DFT results

NiWS4 in Ibam was studied in QSGW, where its Eg^dir (QSGW) equals 2.88 eV.